First-principles data

## W$_{15}$O$_{37}$N$_3$ (No. 12)
r2SCAN results
volumetric mass density: 7.64 g/cm^3
energy relative to the most stable decomposition products: 46 meV atom⁻¹
cohesion energy: 6.45 eV/atom
DOS at E$_F$: 0.19 per eV per atom

## AlB2-type ScB2 (P6/mmm), spin-orbit: if heavy
r2SCAN results
electrical resistivity of a square nanowire 8 nm wide at 300 K (r2SCAN, with any SOC correction): 20.0 μΩ·cm

## TlAu$_2$Na (No. 63)
r2SCAN results
average volume per atom: 24.6 Å^3/atom

## CaLaAlSiO6 (F-43m)
r2SCAN results
average volume per atom: 10.1 Å^3/atom

## Ir$_3$CsTe$_8$ (No. 8), nonmagnetic calculation
r2SCAN results
volumetric mass density: 7.50 g/cm^3
cohesion energy: 3.73 eV/atom
DOS at E$_F$: 0.403 per eV per atom

## SnIn$_2$ZnP$_4$ (No. 111)
r²SCAN+rVV10 results
calculated minimum direct energy gap: 0.94 eV

## Ga$_2$GeSbAs (No. 44)
HSE06 results
calculated minimum direct energy gap: 0.69 eV

## AlGaF$_6$ (No. 149)
PBE0 results
ΔE$_f$: -3.22 eV/atom

## Mg4VO5 (I4/m)
Boltzmann equation in r²SCAN+U results
remark: without scattering by spins
κ$_L$,max/κ$_L$,min (r2SCAN+U, 300 K): 1
smallest principal value of the r2SCAN+U lattice thermal conductivity tensor at 300 K: 33.13 W/(m K)
orientation-averaged phonon thermal conductivity at T = 300 K from r²SCAN+U Boltzmann transport calculations: 33.58 W/(m K)

## Tl$_3$Hg (No. 221)
r2SCAN results
net magnetic moment μ: 0.00 μ_B/atom

## Ga$_2$AuNaTe$_4$(100) surface (No. 82)
r²SCAN+rVV10 results
surface formation energy: 0.36 J m-2

## GaZnNOF$_6$ (No. 143)
BSE on r²SCAN results
linear dichroism at the N 1s absorption edge: 25.63 Mb
BSE core-exciton binding energy of the first N K-edge peak: 8.3 eV

## MgNb2O6 (Pbcn)
harmonic phonons in HSE06 (as a correction to r²SCAN's) results
average vibrational frequency calculated with the HSE06 hybrid functional: 395 cm-1
HSE06 zero-point energy: 73.5 meV atom⁻¹
minimum phonon frequency over cell-doubling q-points from HSE06 (negative values denote imaginary frequencies): 43 cm-1
phonon ω$_{max}$ (HSE06): 931 cm-1
one-dimensional root-mean-square displacement of magnesium at 0 K (HSE06): 0.0519 Å
Mg mean force constant ⟨F⟩ from HSE06: 134 N/m

## CoLaBN (No. 129), spin-orbit: if heavy
anisotropic Eliashberg theory in r²SCAN results
anisotropic Migdal–Eliashberg critical temperature T$_c$ (r²SCAN, SOC-corrected where applicable): 0.0 K

## AlTi$_4$SiN$_2$ (No. 51)
r2SCAN results
volumetric mass density: 4.52 g/cm^3
energy relative to the most stable decomposition products: 43 meV atom⁻¹
cohesion energy: 5.88 eV/atom
DOS at E$_F$: 0.40 per eV per atom

## manganese silicon nitride (MnSiN$_2$) (No. 92)
Boltzmann equation in r²SCAN results
fractional contribution of intermode tunnelling to κ$_{ph}$ at T = 300 K from the phonon Boltzmann equation in r2SCAN: 1.82 %
mean relative phonon linewidth at 300 K (BTE, r2SCAN): 1.09 %